[DFT-r2SCAN] a-GaZnO (Ga:Zn = 1:1), Zn atom (with a share of the trapped electrons; neighbours O at 1.97, 1.99 and 2.05 Å; nearest metal Ga at 2.34 Å; 2.59 Å from the defect) at interstitial H (charge -1; as a hydroxyl; nearest metals Zn at 2.5 Å, Zn at 2.6 Å, Zn at 3.0 Å, Ga at 3.0 Å and Zn at 3.2 Å) (remark: not checked against measurements; a learned potential made the glass; metals trap two of the electrons; without the cell's charged background, about 0.2 eV higher per unit of positive charge; with the core hole its sign may differ): initial-state Zn 1s core-level binding energy shift relative to the Zn average in the defect-free film = 0.63 eV, initial-state Zn 1s core-level binding energy shift relative to the same atom in the defect-free structure = 0.60 eV
[r²SCAN+rVV10] Ge substituting for Cu at the coincidence interface of Al-terminated θ-CuAl2(001) with two sheets of graphene, 1 solute atom/1.08 nm², supercell matching 3:20 surface cells, rotation θ = 15°, ε(graphene) = 3.5%, -0.4% (remark: not checked against measurements; an idealized interface, with no sites tried inside the graphene): substitutional-solute segregation energy to the CuAl2 fracture surface from bulk CuAl2 (negative for favorable segregation) = -0.36 eV
[DFT-r2SCAN] a perfect crystal of fcc Cu, pulled normal to (771) at 0 K with the lateral lattice held and no shear, in its smallest cell, which allows no slip: average lateral stress at the peak of the normal stress, tension taken as positive = 16.6 GPa
[LAK on r²SCAN geometries] amorphous mixed oxide of indium, gallium and zinc in the atomic proportions 10:1:1, O atom (bonded to 2 In and 1 Ga at 1.84 to 2.17 Å), melt-quench model no. 7, without defects (remark: such values missed their lab check; a learned potential made the glass): C_Q(¹⁷O) = 4.82 MHz
[TASK] Ga-site vacancy close to the interface of SiO2 on the polar Al0.25Ga0.75N faces, 5.8 Å deep in Al0.25Ga0.75N, measured from interface 1 (metal-polar (0001) face of Al0.25Ga0.75N against SiO2), 4 N neighbours (remark: one site in one model; the defect moves or rebonds away from this site; includes a wider rearrangement of the stack; not converged with the cell's size; an unsure charge correction; the same calculation in HSE06 missed its lab check): effective electron correlation energy, U_eff, of the defect in charge state +3 = 1.47 eV
[PBEsol on r²SCAN+rVV10 geometries] short-circuited Ag(111)/Hf0.5Zr0.5O2(001)/Ag(111) capacitor with a polar Pca2_1 film, 8 cation planes thick, ordered alloy, fcc Ag strained to fit the film, abrupt single-domain model, polarization counted from cubic fluorite, polarized from bottom to top, with one O moved from the film's outermost layer into the electrode at the top interface, one per 79 Å², neutral cell (remark: the same calculation in r2SCAN+rVV10 missed its lab check; includes a change in the film far from the defect): net energy of relocating that O atom into the electrode = 4.11 eV
[ωB97M-V/SMD//B3LYP-D4] intermediate (IM) on the aqueous-phase pathway for Cd–Se bond breaking by HBr in the Cd(OH)(H2O)2-SeH cluster model of CdSe, 3 further explicit waters, etchant at 1 mol/L, its parts already together, a path on which the metal first binds the new group; at this point: with the bond whole and a new group other than water on the metal: Wiberg bond index of the Cd–Se bond to the leaving group = 0.40, IAO net charge q(Cd) of the central atom = 1.39 e, intrinsic atomic orbital (IAO) charge of the departing selenium = -0.72 e, Wiberg bond order of the new Cd–Br bond = 0.27
[DFT-PBEsol] K/Ta co-doped perovskite BaTiO3 (1 K_Ba + 1 Ta_Ti per 8 f.u.), SG Cm, 1 SQS, stress = 0, pseudocubic a ≤ b ≤ c (remark: not checked against measurements): unit-cell dimension a = 3.993 Å, unit-cell edge length b = 3.993 Å, c-axis length = 3.996 Å, V_cell/Z = 63.71 Å³, mean interoctahedral B–X–B bond angle = 172.9 degrees, maximum angular distortion of the unit cell from 90° = 0.1 degrees
[r²SCAN+rVV10] otherwise H-covered Si(110), band of the Si-H stretch of SiH3 bonded to Ge (one mode per cell) at the reacting site after the step Si2H6(g) → SiH3* + SiH3* (at two bonded surface atoms (bare Si and bare Ge)), 1.3 nm² cell (remark: the product may have lower forms): average length of the stretching bonds = 1.479 Å, bond-projected interatomic force constant in Cartesian coordinates = 17.2 eV/Å²
[rev-vdW-DF2//r²SCAN+rVV10] fivefold site on the (01-12) surface of GaF3, ligand transfer F* + AlH(CH3)2 → H* + AlF(CH3)2, which hands H to a top Ga atom (originally bonded to 5 F), 2.01 nm² surface cell (remark: r2SCAN+rVV10 missed its lab check on barriers; a barrierless path may exist; a higher saddle may lie on the way; a lower path may exist; the saddle covers only a later part of the step; the saddle may be that of another motion): reaction barrier with respect to the adsorbed reactant = 0.12 eV, transition-state energy vs. reactants at infinite separation = -2.46 eV, max_(i<j) (Ej − Ei) along the reaction path, including desorption = 2.05 eV
[PBEsol ΔSCF on r²SCAN+rVV10 geometries] α-cristobalite SiO2(101) surface with 4.9 single silanol groups per nm², C atom (in C6H18SbSi2Zn; bonded to 3 H and Si; one of 6 alike) of the adsorbed product of the step O-ZnCl* + Sb(SiMe3)3 → O-Zn(Sb(SiMe3)2)* + SiMe3Cl (earlier: ZnCl2 binds at O-H and loses Cl as HCl), θ = 0.61 nm⁻² (remark: not checked against measurements; the product may have lower forms; less sure, as electrons probably drifted into a level that the hole pulls down): core-level C 1s binding-energy shift (relative to C bonded to 3 H and Si in gaseous Sb(SiMe3)3) = 0.11 eV
[DFT-r2SCAN] interstitial fluorine in amorphous indium gallium zinc oxide (In:Ga:Zn = 3:1:1), net charge -1, twofold-coordinated fluoride, F–In distances 2.11 and 2.24 Å (remark: a learned potential made the glass): highest harmonic vibrational frequency of the defect atoms (host fixed) = 406 cm^-1, Bader effective charge of that F = -0.79 e
[RPBE + harmonic transition-state theory on rescaled r²SCAN geometries and vibrations] osmium (P63/mmc, #194), N hopping between interstitial positions, along [001], the fastest diffusion direction (remark: the same calculation in r2SCAN missed its lab check on diffusivities; reaching this path from the most stable site may cost more): base-10 logarithm of the diffusivity D (m²/s) at 100 °C = -21.2, base-10 logarithm of the diffusivity D (m²/s) at 400 °C = -14.6, base-10 logarithm of the diffusivity D (m²/s) at 800 °C = -11.5, diffusion activation energy Q (from the slope of the Arrhenius plot at 400 °C) = 1.10 eV, log₁₀[D₀/(m² s⁻¹)] at 400 °C = -6.4
[DFT-HSE06] β-trisilicon tetranitride (P63/m, #176), C–Mg defect pair (C_N–Mg_Si), lowest formation energy configuration for each q (remark: the pair may not be bound; not checked against measurements): relaxation volume ΔV_rel of the -2 charge state, Fermi energy at the valence band edge = 13.5 Å³, relaxation volume at charge -2, Fermi level at the bottom of the conduction band = 9.0 Å³
[r²SCAN+rVV10] rutile SnO2(110), clean surface, reaction Hf(NMe2)4 → Hf(NMe2)3* + NMe2* (dissociative adsorption), 1.29 nm² surface cell (remark: charge probably enters the slab's conduction band, so it's sensitive to the k-mesh and method; its electronic state is in doubt; sensitive to the slab's thickness; the saddle covers only a later part of the step): d(Hf–O) at the TS (bond formed) = 2.10 Å, d(N–Sn) at the TS (bond formed) = 2.17 Å, R(Hf-N) in the transition-state geometry, bond broken = 3.98 Å, lower bound on ν‡ (imaginary mode, absolute value) = 900 cm^-1
[PBEsol on r²SCAN geometries] cobalt disilicide (Fm-3m, #225), Si-site Hf, chemical-potential range limited by precipitation of the pure elements or by vacancies forming spontaneously, without other compounds as competing phases (remark: not checked against measurements): solution energy of Hf under Co-rich conditions, relative to bulk Hf = -0.07 eV, solution energy of Hf under Si-rich conditions, relative to bulk Hf = 0.80 eV